Formula & Space group & System & Functional & Remark & Result \\
\hline
gaseous Ti(SH) & - & name: (sulfanyl)titanium & ωB97M-V//ωB97X-D3(BJ) & - & negative-ion energy change on relaxing from the neutral's geometry -0.04 eV \\
amorphous Si3N4 with 4.3 NH2 and 4.3 NH per nm² & - & reaction HexSH → C6H13S* + H* (by S-H scission, opening one of the surface's Si-N bonds; HexSH = hexanethiol), 1.16 nm² cell & optB88-vdW//r2SCAN+rVV10 & not checked against measurements; its edge-sharing tetrahedra may be unusually reactive; one patch of a glass that a learned potential made; the slab has a lower form & reaction energy from the separated reactants to the adsorbed products -1.03 eV \\
a-SiO$_2$ surface with OH coverage of 4.1 nm⁻² & - & etch step (*O)3SiF + CHF3(g) → (*O)2SiF2 + *OCHF2 (CHF3 breaking the Si-O back bond), 1.45 nm² slab cell, reaction at the Si with starting bonds of 1.58 Å to F and 1.60, 1.61 and 1.63 Å to O, of which the 1.63 Å one is cleaved & r2SCAN+rVV10 & one patch of a glass that a learned potential made; one site of one small amorphous model; the reference surface relaxed to a lower form; the saddle may be that of another motion; the surface is metastable, as it has a lower form & Si-F distance at the transition state (a bond that the reaction forms) 1.64 Å; O-C distance at the transition state (a bond that the reaction forms) 2.91 Å; fluorine–carbon separation in the transition state for the bond that breaks 2.52 angstrom; silicon–oxygen separation in the transition state for the bond that breaks 1.69 angstrom \\
an isolated pair of neutral Cl and Se atoms & - & lowest electronic state found, classical scattering by the repulsive part of the potential, Se striking Cl at rest, by laboratory energy & scalar-relativistic r2SCAN & not checked against measurements & cross-section for nuclear stopping at an energy of 323 eV 522 eV Å²; cross-section for nuclear stopping at an energy of 968 eV 917 eV Å²; cross-section for nuclear stopping at an energy of 3228 eV 1490 eV Å²; cross-section for nuclear stopping at an energy of 9683 eV 2150 eV Å² \\
a-InGaZnO$_4$ (cooling rate 270 K/ps) & - & O atom (bonded to 1 In and 2 Ga; 2.74 Å from the defect) at an O vacancy holding two H (charge 0; as two H on metals; the missing O was bonded to 2 In, 1 Ga and 1 Zn; nearest metals Ga at 1.8 Å, In at 2.2 Å, In at 2.3 Å, Zn at 2.3 Å and In at 3.6 Å) & r2SCAN & not checked against measurements; a learned potential made the glass; with the core hole its sign may differ & initial-state O 1s core-level shift (CLS) from the mean O binding energy in the defect-free film -0.30 eV; initial-state O 1s core-level binding energy shift relative to the same atom in the defect-free structure 0.12 eV \\
Si/Ti-terminated Ti5Si3(0001) with adsorbed SiFI3 & - & - & optB88-vdW//rev-vdW-DF2 & the same calculation in rev-vdW-DF2 missed its lab check on binding energies; some starts fell apart, so it may be short-lived & adsorption free energy in the harmonic approximation at 200 °C and 10 Pa -0.76 eV; adsorption free energy in the harmonic approximation at 300 °C and 10 Pa -0.52 eV; adsorption free energy in the harmonic approximation at 400 °C and 10 Pa -0.27 eV \\
biaxially strained H-covered Ge(001)-(2×1), ε = +1.5% & - & reaction H* + H* → H2(g) (recombinative desorption) at the two atoms of one dimer (Ge-H and Ge-H), 2.64 nm² supercell & HSE06-D3(BJ)//r2SCAN+rVV10 with a ωB97M-V cluster correction & not checked against measurements & reaction energy with products at infinite separation 1.51 eV; energy change of reaction up to the adsorbed products 1.42 eV; energy of desorption of the gaseous product 0.08 eV \\
monoclinic HfO$_2$ & - & B interstitial ($\mathrm{B_{i}}$), total spin moment of 0 μB in the +3 charge state and 1 μB in the +2 charge state, with a metastable structure in the +3 charge state & r2SCAN + one-dimensional multiphonon theory with HSE06 coupling & one charge is never the lowest (negative U); the carrier changes its orbital on the way; the host also self-traps holes; the repulsion is overstated; such values missed their lab check badly, and real capture can be far faster & direct non-radiative multiphonon capture cross-section for holes at 300 K, defect initially in charge state +2 1.5e-23 cm² \\
pristine ruthenium (0001) substrate & - & I atom (bonded to Hf, and to 2 Ru of the surface; one of 2 alike) of intact adsorbed HfI4, surface coverage 0.99 nm⁻² & RPBE ΔSCF on r2SCAN+rVV10 geometries & not checked against measurements; partly dissociated, with a bond stretched by over 18% & ΔBE(I 3d5/2) vs. I bonded to Hf in HfI$_4$(g) (adsorbate-free surface work function Φ added) -1.22 eV \\
(Zn, Zr)-codoped w-Al$_{0.75}$Sc$_{0.25}$N with Zn on 8.33% and Zr on 8.33% of cation sites & - & single-domain, fully relaxed Al$_{28}$Sc$_{12}$Zr$_4$Zn$_4$N$_{48}$ supercell, one special quasi-random structure & r2SCAN & not checked against measurements & elastic stiffness coefficient c11 (Voigt notation) 294 GPa; elastic stiffness coefficient c12 (Voigt notation) 143 GPa; elastic stiffness coefficient c13 (Voigt notation) 130 GPa; elastic stiffness coefficient c33 (Voigt notation) 209 GPa; elastic stiffness coefficient c44 (Voigt notation) 93 GPa \\
hydroxylated rutile SnO2(110), with 4.7 terminal OH and 4.7 bridging OH per nm², after replacing 0.8 OH per nm² by F & - & reaction OH(surface) + 1/2 F2(g) → F(surface) + 1/2 O2(g) + 1/2 H2(g), 1.29 nm² supercell & HSE06//r2SCAN+rVV10 & not checked against measurements; sensitive to the slab's thickness & mean ΔE$_{rxn}$ from zero up to this coverage -0.54 eV \\
clean α-Al$_2$O$_3$(0001) surface & - & ordered monolayer of the alcohol C4H10O (R-OH → RO* + H*, R = butyl, H* on a surface anion), 3.41 molecules per square nanometre, with 2 in the computational cell & rev-vdW-DF2 & this kind of calculation missed its lab check; protons moved, so the layer isn't quite the equation's product; a surface atom has sunk, which raises the work function, and another form may be as low & ML thickness (top atom of uncoated substrate to top atom of film, leaving out H) 4.2 angstrom \\
wurtzite Zn0.67Mg0.33O with Sn on 2.08% of the cation sites and compensating vacancies on 2.08% of the cation sites & - & stress-free, one quasi-random Zn30Mg16SnO48 cell & r2SCAN+rVV10 & - & volume per cation site 23.47 Å3; c/a ratio 1.558; ū (cell-averaged internal parameter) 0.3946 \\
4H-SiC & P63mc & Pt on Si's site, on the hexagonal site of Si, net spin 1 μB at charge +1 and 2 μB at charge 0 & DD-r2SCAN & the spin is unsure & ΔQ (+1/0) 0.79 amu^½ Å; maximum displacement of any atom between the q = +1 and q = 0 geometries 0.08 angstrom \\
HfSiO$_4$ & #141 & Al dopant on a Si site (AlSi), charge +1, spin 1, about C2 symmetry, nucleus: O with 1 Si at 1.63 Å and 2 Hf at 2.11 to 2.32 Å, 2.79 Å from the atom with the most spin, mean of 2 alike & r2SCAN on HSE06 geometries & a lower, rearranged state exists & ¹⁷O quadrupolar coupling constant C$_Q$ 2.70 MHz; N↑ − N↓ in the atom's Voronoi cell 0.044 electrons \\
decomposition of Al(N(CH$_3$)$_2$)2* to Al(N(CH$_3$)$_2$)* and N(CH$_3$)$_2$* on the Al/Rh-terminated (110) surface of RhAl & - & - & rev-vdW-DF2 & - & Al-N bond length in the transition state (breaking bond) 2.64 angstrom; transition-state imaginary-mode wavenumber with immobile slab atoms, sign dropped 158 cm⁻¹; q$_{Bader}$(ads) at the TS 0.41 e; zero-point energy contribution to the forward activation barrier -0.06 eV \\